With r²SCAN-D4/SMD//B3LYP-D4, we obtain for the Si-Si bond of the silicon native-oxide cluster model SiH(OSiH3)(SiH3)-SiH3 undergoing oxidation by H2O2 plus HF in aqueous solution (3 further explicit waters, etchant at 1 mol/L, its parts already together, an alternative to the lowest path found, one-step oxidation) (remark: this method missed its lab check) a Gibbs energy barrier at 25 °C (largest rise from the reactants or any minimum reached first) of 60.3 kJ/mol.
With DFT-HSE06, we obtain for the silicon–scandium complex (Si_Hf–Sc_Hf) in ordered Hf0.5Zr0.5O2 [Pc, #7] (polar orthorhombic phase, Hf and Zr in alternate (001) planes, charge 0, spin 1/2, about C1 symmetry, nucleus: Sc with 7 O at 2.04 to 2.80 Å, part of the defect, 2.8 Å from the atom with the most spin) (remark: a lower, rearranged state exists) a net spin on the atom (in its Voronoi cell) of -0.001 electrons and a net d spin on the atom (in its PAW sphere) of -0.001 electrons.
With DD-RSH-CAM, we obtain for substitutional barium on the lanthanum site (Ba_La) in hexagonal La2O3 [P-3m1, #164] (remark: r2SCAN misplaces the host's 4f levels; the carriers may be the host's own; a charge may not be stable; the host's gap may be too wide; this method missed its lab check) a transition level above valence band (+2/+1) of 1.33 eV and a transition level below conduction band (+2/+1) of 4.91 eV.
With r²SCAN+rVV10, we obtain for SiH(NMe2)3 adsorbed on a free monolayer of WS2 (coverage 0.72 per nm², intact) a shortest nonbonded distance from adsorbate H to surface S of 2.84 Å.
With ωB97X-D3(BJ), we obtain for the gas-phase reaction Cu(iPr-amd) + O → Cu(CH3CH(CH2)NC(CH3)NCH(CH3)CH3) + OH (iPr-amd: N,N'-diisopropylacetamidinate) a reaction entropy at 298 K and 1 bar of 17.6 J/(mol K) and a zero-point contribution to the reaction enthalpy of -11.1 kJ/mol.
With DFT-r2SCAN, we obtain for an O atom (bonded to 1 In and 3 Zn; 2.67 Å from the defect) at an O vacancy (charge +2; the missing O was bonded to 2 In and 1 Zn; nearest metals Zn at 2.2 Å, In at 2.3 Å, In at 2.4 Å, Zn at 2.7 Å and In at 3.0 Å) in amorphous multicomponent oxide with In, Ga and Zn cations in a mole ratio of 3:1:2 (remark: such values missed their lab check; a learned potential made the glass; includes a lasting rearrangement of the glass) a quadrupole coupling C_Q of ¹⁷O of 2.42 MHz and a field-gradient asymmetry η of 0.45.
With HSE06 (relaxed in HSE06), we obtain for an interstitial O2 molecule in 2:1:3 amorphous In-Ga-Zn oxide (ratio In:Ga:Zn) (at a site beside a void where it rests at charge 0 as a triplet O2 molecule, with O bonded to Zn at 2.28 Å, and O bonded to Zn at 2.19 Å, Fermi level at the conduction band minimum, against O2 gas) (remark: a learned potential made the glass; not checked against measurements, and a related check on crystals missed; without dispersion; one site in one model) a formation energy (charge -1) of 0.38 eV and a formation energy (charge -2) of -0.14 eV.
With DFT-r2SCAN, we obtain for B bound to the O vacancy in RuO2 [P42/mnm, #136] (B next to 4 O) (remark: run without spin, though r2SCAN would give the crystal moments) a Bader charge of B of 2.40 e and a Bader volume of B of 1.2 Å³.
Calculations on the etch step (*Ge)2(*GeI)GeI + F2(g) → (*Ge)2GeIF + *GeIF (F2 breaking the Ge-Ge dimer bond) on (100) germanium with a 2×1 dimer reconstruction and every dimer atom singly I-terminated (1.28 nm² cell) with HSE06-D3(BJ)//r²SCAN+rVV10 (remark: not checked against measurements) yield a reaction energy (from the separated reactants to the product) of -4.84 eV and a reaction energy (from the separated reactants to the product, at the best site found) of -5.04 eV.
With r²SCAN on HSE06 geometries, we obtain for substitutional titanium on the gallium site (Ti_Ga) in GaP (charge 0, spin 1/2, about D2 symmetry, nucleus: Ti with 4 P at 2.42 to 2.43 Å, part of the defect and with the most spin) (remark: transition-metal guests' couplings missed their lab check; much of the isotropic part may be the PAW potential's error; the orbital term is left out, and may be large; in a test radical the isotropic part was over 25% off the all-electron value) an isotropic ⁴⁷Ti hyperfine coupling a of 0.95 MHz.
With PBEsol on HSE06 geometries, we obtain for substitutional gold on the silicon site (Au_Si) in zinc-blende SiC (3C polytype, charge +1, spin 1, about C1 symmetry, nucleus: C with 4 Si at 1.88 to 1.89 Å, 2.92 Å from the atom with the most spin, mean of 3 alike) (remark: the ground state is unsure) an isotropic ¹³C hyperfine coupling a of 5.98 MHz, an axial ¹³C hyperfine coupling b (A∥ = a + 2b) of 1.85 MHz and a net spin on the atom (in its Voronoi cell) of 0.034 electrons.
Calculations on substitutional strontium on the gallium site (Sr_Ga) in beta-Ga2O3 [C2/m, #12] (charge 0, spin 1/2, on the Ga site with 6 O at a mean 2.00 Å, about C1 symmetry, nucleus: Ga with 4 O at 1.81 to 1.90 Å, 1.9 Å from the atom with the most spin) with DFT-HSE06 (remark: a lower, rearranged state exists) yield a quadrupole coupling eQVzz/h of ⁶⁹Ga of 26.4 MHz, a field-gradient asymmetry η of 0.54, a net spin on the atom (in its Voronoi cell) of -0.004 electrons, a net s spin on the atom (in its PAW sphere) of -0.004 electrons, a net p spin on the atom (in its PAW sphere) of -0.007 electrons and a net d spin on the atom (in its PAW sphere) of 0.004 electrons.